Computed values

We ran PBEsol + Landauer transport on the C11b MoSi2(110)/TaN(111)/C11b MoSi2(110) junction with 7 atomic layers of N-terminated rock-salt TaN (layers named in order from the bottom, domain matching 3:7:3 in surface cells, strain within 3.3%, close-packed rows offset in azimuth by 19° then 19° relative to the preceding layer) (remark: the same calculation in r2SCAN missed its lab check on sharp joins of pure metals; an idealized interface; a layer is distorted or partly rebuilt; this functional has a lower form; sensitive to the cell, as the crystal has few channels) and found that its specific resistance is 407 fΩ m², its mean electron reflection probability is 98.0 % and its Landauer conductance per area is 0.002408 ×10¹⁵ S/m². When the (21-33) twin GB in TiB2 (AlB2 prototype) is calculated with PBEsol + Landauer transport (remark: the same calculation in r2SCAN missed its lab check on pure metals' clean boundaries), the specific resistance is 4.46 fΩ m², the mean electron reflection probability is 59.0 % and the Landauer conductance per area is 0.1323 ×10¹⁵ S/m². When the Σ3 (55-7)/(-1-13) [1-10] asymmetric tilt grain boundary in silver, fcc phase is calculated with PBEsol + Landauer transport (remark: the same calculation in r2SCAN missed its lab check; may depend on the cell's size), the specific resistance is 0.110 fΩ m², the mean electron reflection probability (incident from the (55-7) grain) is 8.27 %, the mean electron reflection probability (incident from the (-1-13) grain) is 9.10 % and the Landauer conductance per area is 0.7895 ×10¹⁵ S/m². We ran r²SCAN + Landauer transport on the (50-53) twin GB in TaN (WC prototype) (remark: this method missed its lab check on pure metals' clean boundaries; a lower structure may exist; sensitive to the cell, as the crystal has few channels) and found that its specific resistance is 108 fΩ m², its mean electron reflection probability is 78.0 % and its Landauer conductance per area is 0.007216 ×10¹⁵ S/m².